{"formula": "SiGe:S (F-43m, N_S = 7.3×10²⁰ cm⁻³, 3.12% of Si sites)", "case": "ordered alloy, periodic array of neutral dopants, at the undoped r2SCAN lattice, a competing form, site symmetry 3m", "xc": "r2SCAN", "remark": "not checked against measurements", "energy relative to the preferred form with site symmetry -43m [eV]": 0.19, "mean nearest-neighbor distance of S [Å]": 2.582, "shortest nearest-neighbor distance of S [Å]": 2.383, "longest nearest-neighbor distance of S [Å]": 3.177, "displacement of S from the lattice site [Å]": 1.00}
{"formula": "AlP:Si (F-43m, N_Si = 7.6×10²⁰ cm⁻³, 3.12% of P sites)", "case": "periodic array of neutral dopants, at the undoped r2SCAN lattice, a competing form, site symmetry 3m", "xc": "r2SCAN", "remark": "not checked against measurements", "energy relative to the preferred form with site symmetry -43m [eV]": -0.02, "mean nearest-neighbor distance of Si [Å]": 2.444, "shortest nearest-neighbor distance of Si [Å]": 2.408, "longest nearest-neighbor distance of Si [Å]": 2.553, "displacement of Si from the lattice site [Å]": 0.09, "magnetic moment per dopant [μB]": 1}